First-principles data

ordered Bi2Se0.5S0.5 (P-3m1) / PBE+D3(BJ) / formation energy per atom: -0.2 eV/atom
WTiCAl (R3m) / PBE / formation energy per atom: -0.4 eV/atom
TiCrC2 (P4/mmm) / LDA (remark: doubtful) / formation energy per atom: -0.4 eV/atom
K3BrI2 (P-3m1) / PBE / formation energy per atom: -1.7 eV/atom
ordered Mg0.5Zn0.5O (Pmc2_1) / PBE (remark: doubtful: it includes the strain energy of another functional's geometry) / formation energy per atom: -1.9 eV/atom
NbMnCoAl (F-43m) / LDA / formation energy per atom: -0.4 eV/atom
SnGeSb2Se5 (R3m) / r²SCAN+rVV10 (remark: doubtful: it includes the strain energy of another functional's geometry) / formation energy per atom: -0.3 eV/atom
Pb2HfSnO6 (P4mm) / PBE / formation energy per atom: -1.9 eV/atom
Au2AgSn (Amm2) / r2SCAN / formation energy per atom: 0.0 eV/atom
orthorhombic perovskite TbCoO3 / PBE+U / formation energy per atom: -2.6 eV/atom
Na2MgPb (P6_3/mmc) / MACE-MPA-0 (machine-learned potential) / formation energy per atom: -0.1 eV/atom
YHfZr2 (P3m1) / r2SCAN (remark: doubtful: it includes the strain energy of another functional's geometry) / formation energy per atom: 0.1 eV/atom